Within r²SCAN+rVV10, one Cl2 molecule in organosilicate glass (SiCOH) with two methyl groups to three Si (modelled as Si27C18O45H54) (at one cell's bottleneck, centred 1.84 Å from the nearest atom of the undisturbed glass, closest contact Cl to H 2.53 Å, at the transition state) (remark: the glass is a bond-switching model; for the intact gas, which may also react with the glass; a lower path may be missing) is found to have a highest harmonic normal-mode frequency of the gas species with the glass network fixed of 550 cm⁻¹, a rigid-host harmonic frequency ω of guest mode 2 (in descending order of frequency) of 180 cm⁻¹, a 3rd highest harmonic eigenfrequency of the guest with the glass immobilised of 120 cm⁻¹, a 4th highest harmonic normal-mode frequency of the gas species with the glass network fixed of 80 cm⁻¹ and a 5th highest harmonic normal-mode frequency of the gas species with the glass network fixed of 80 cm⁻¹.
Within optB88-vdW on rev-vdW-DF2 geometries, an ordered monolayer of the phosphonic acid C8H19O3P (R-PO(OH)2 → RPO3H* + ½ H2, R = octyl) on unmodified tantalum (110) (areal density 5.21 nm⁻², 2-molecule supercell) (remark: this kind of calculation missed its lab check; such changes were mostly too negative; noisy by about 0.05 eV) is found to have a work function shift ΔΦ on coating of -2.59 eV.
An O atom (bonded to 2 In, 1 Ga and 1 Zn; 2.88 Å from the defect) at interstitial H (charge +1; as a hydroxyl; nearest metals Zn at 2.4 Å, Ga at 2.5 Å, In at 2.6 Å, In at 2.7 Å and In at 2.7 Å) in amorphous indium gallium zinc oxide with an atomic ratio of In:Ga:Zn = 2:1:1 was studied in LAK on r²SCAN geometries (remark: such values missed their lab check; a learned potential made the glass; the sign means little, as η is near 1), where its ¹⁷O C_Q equals 2.13 MHz.
the reaction Ru(PhEt)(chd)(g) + 28 H2O(g) → Ru(s) + 14 CO2(g) + 37 H2(g) (PhEt: ethylbenzene, chd: 1,3-cyclohexadiene) was studied in CCSD(T) with measured sublimation enthalpies, where its ΔH(298 K) of reaction equals 11.97 eV.
Within optB88-vdW//rev-vdW-DF2, SiClF surface species on a Mo3Si(110) slab with silicon termination (remark: the same calculation in rev-vdW-DF2 missed its lab check) is found to have a formation energy (gas-phase reference states: HF, SiH4, HCl, H2) of -2.88 eV.
the gas-phase reaction La(NEtMe)3 → La(NHMe)(NEtMe)2 + C2H4 was studied in ωB97M-V//PBE0-D3(BJ) (remark: not checked against measurements), where its reaction enthalpy change, ΔH_rxn (298 K) equals 83.4 kJ/mol, its Gibbs free energy change of the reaction at 298 K and 1 bar equals 33 kJ/mol, its Gibbs free energy change of the reaction at 500 K and 1 bar equals -4 kJ/mol and its Gibbs free energy change of the reaction at 700 K and 1 bar equals -40 kJ/mol.
P42/nmc La:ZrO2 (6.25% La on the cation sublattice, 1.56% compensating V_O on the O sublattice, dopants filling adjacent (010) cation planes in sequence, indexed in the polar-phase cell) (Zr30La2O63 periodic cell, no epitaxial constraint, relaxed lattice) was studied in HSE06 (remark: not checked against measurements; the tetragonal cell is distorted, and is tetragonal only on average), where its calculated bandgap energy (counting any defect levels) equals 5.54 eV.
the Cu vacancy on Al/Cu-terminated D513 Cu2Al3(10-10) (bulk-terminated, minimum-surface-energy termination) was studied in r²SCAN + transition-state theory with r²SCAN vibrations (remark: this method missed its lab check on pure metals' adatoms; its lowest form is Cu vacancy plus Al on Cu's site plus Cu on Al's site; this ideal face wouldn't be stable in equilibrium), where its lg D_defect (D in cm²/s, 300 °C, along [010]) equals -15.6.
The removal of one surface atom as LaF3(g) on rearranged form of hydroxylated hexagonal La2O3(0001), with OH, after adsorbing 3.3 HF per nm² (1.20 nm² cell) was studied in HSE06//r²SCAN+rVV10 (remark: not checked against measurements; a rebuilt layer, which a real surface needn't reach; an upper bound), where its removal energy at the easiest site found, with any ligands taken from the surface equals 5.15 eV.
Within HISS, an O vacancy near the interface of amorphous Al2O3 on bixbyite In2O3(001) (4.7 Å into the bixbyite In2O3 from interface 1, total charge +1, reaction: H in the O vacancy → the vacancy + H on a nearby anion) (remark: one path at one site in one model; not checked against measurements) is found to have an E_TS − E_IS of 1.88 eV, a reverse barrier of 0.92 eV and a total-energy change from initial to final state of 0.97 eV.
gaseous FeF2(CO)⁻ (quartet, anion of: carbonyldifluoroiron) was studied in ωB97X-D3(BJ), where its center-to-ligand Fe-F separation equals 1.896 angstrom, its Fe–C interatomic distance equals 1.798 angstrom, its ∠C–Fe–F equals 122 deg and its F–Fe–F angle equals 117 deg.
an O vacancy near the interface of amorphous ZrO2 on amorphous Al2O3 (5.2 Å into the amorphous Al2O3 from interface 2, at a site bonded to 3 Al) was studied in r²SCAN (remark: one site in one model; a metastable level in HSE06; the same calculation in HSE06 missed its lab check), where its E(+1/0) − E_V, with E_V of amorphous ZrO2 equals 2.79 eV.